Calculated properties

Within optB88-vdW//rev-vdW-DF2, the AlH3* → AlH2* + H* step on Al-terminated D0₂₃-ZrAl3(110) (remark: this method puts whole depositions too far uphill) is found to have a Δ_rE for separately adsorbed species of 0.22 eV.

Within G0W0@ωB97X-D3(BJ)//ωB97X-D3(BJ), gaseous Ti(NMe2)(OH) (name: (dimethylamido)(hydroxo)titanium) (remark: not checked against measurements) is found to have an electron binding energy of occupied level 7, numbered downward from the highest with degenerate levels taken together of 13.9 eV, an electron binding energy of occupied level 8, numbered downward from the highest with degenerate levels taken together of 15.0 eV, an electron binding energy of occupied level 9, numbered downward from the highest with degenerate levels taken together of 15.5 eV, an electron binding energy of occupied level 10, numbered downward from the highest with degenerate levels taken together of 15.5 eV, an electron binding energy of occupied level 11, numbered downward from the highest with degenerate levels taken together of 16.2 eV and an electron binding energy of occupied level 12, numbered downward from the highest with degenerate levels taken together of 19.9 eV.

a single arsenic vacancy near the interface of fully strained In0.5Ga0.5As on (001)-oriented InP (3.7 angstroms inside the In0.5Ga0.5As from interface 1, at a site with 2 Ga and 2 In bonds) was studied in HSE (remark: one site in one model; the defect moves or rebonds away from this site), where its net spin polarization N↑ − N↓ in charge state -3 equals 0.00 Bohr magnetons and its closest Ga···In approach across the vacancy at charge state -3 equals 2.66 Å.

An O atom (bonded to 2 In and 2 Zn; 2.47 Å from the defect) at interstitial H (charge -1; as H on metal; nearest metals Zn at 1.6 Å, In at 1.9 Å, Zn at 2.1 Å, Zn at 2.6 Å and Zn at 3.2 Å) in a-InZnO (In:Zn = 1:2) was studied in LAK on r2SCAN geometries (remark: such values missed their lab check; a learned potential made the glass; usually not the lowest form at this charge; the sign means little, as η is near 1), where its ¹⁷O C_Q equals -1.47 MHz.